rev-vdW-DF2 gives monoclinic WInO4 (P21/c, No. 14) (-3.6% uniaxial strain along [100]) a density of states within about 0.4 eV of the Fermi level of 0.404 states/eV per atom.
LDA+SOC gives trigonal Re3MoSe2Te6 (P3m1, No. 156) a density of states within about 0.4 eV of the Fermi level of 0.653 states/eV per atom, a largest spin moment on one atom of 0.053 μB and a largest orbital moment on one atom, in size of 0.016 μB.
PET-OMat-S (machine-learned potential) predicts that orthorhombic Hg4MnSe2Te3 (Imm2, No. 44) (remark: not the ground state) has a lowest optical phonon at the zone centre (negative if imaginary) of 19.08 cm⁻¹.
hybrid DFT (HSE06) gives cubic VSi (P213, No. 198) a volume of 13 Å³ per atom.